First-principles data

When the gas-phase reaction AlH(CH3)2 → Al(CH3) + CH4 is calculated with transition-state theory on r2SCAN-D4//PBE0-D3(BJ) with Lindemann falloff (remark: the same calculation in ωB97M-V missed its lab check on main-group rates), the log10 of the rate constant in s⁻¹ (300 °C, in 100 Pa of N2) is -13.2.
We ran transition-state theory on r2SCAN+rVV10 on the reaction Si-C + NH3 → Si-NH2 + H-C of one molecule with one Si-C bond in a-SiCN:H with 21 at.% H (modeled as Si46N32C26H28) (representative scissile bond of 1.88 Å, attacked Si center bearing 2 N and 2 C, departing C bearing 1 H and 3 Si, angled 109°, 114° and 116° from that bond) (remark: not checked against measurements; the glass is a bond-switching model; this glass's gap and easiest reactions may be those of defects; may be several orders of magnitude too high; no tunnelling or back reaction) and found that its log10 of the rate constant in s⁻¹ (once the molecule is beside the bond, 25 °C) is -16.3 and its log10 of the rate per bond in s⁻¹ (in equilibrium with the gas at 1 bar, 25 °C) is -16.3.